1. RbScC2S4O2 (P-1): r2SCAN+D3(BJ)-ATM (remark: doubtful: it includes the strain energy of another functional's geometry) excess enthalpy over a mechanical mixture of R3̄ RbScC₂O₆ and R3̄ RbScC₂S₆ 7.954 meV/atom